Computed values

r2SCAN meta-GGA gives an Al–vacancy defect pair (Al_Ga–V_Ga) in gallium phosphide (in the lowest-energy configuration along its migration path) (remark: a rival form or path lies close; not checked against measurements) a diagonal component of the isotropic elastic dipole tensor, P11 = P22 = P33 (charge state -3, EF at VBM, positive for lattice expansion) of -6.0 eV.

r2SCAN meta-GGA predicts that Ta at a substitutional site in iridium (remark: the same calculation in PBEsol missed its lab check) has a diagonal component of the isotropic elastic dipole tensor, P11 = P22 = P33 (positive for lattice expansion) of 6.8 eV.

GGA-PBEsol gives Li on Pt's site in Pt (Fm-3m) (remark: this method missed its lab check) a diagonal component of the isotropic elastic dipole tensor, P11 = P22 = P33 (positive for lattice expansion) of -6.6 eV.

r2SCAN meta-GGA predicts that Au on W's site in W (Im-3m) (remark: the same calculation in PBEsol missed its lab check) has a diagonal component of the isotropic elastic dipole tensor, P11 = P22 = P33 (positive for lattice expansion) of 2.9 eV.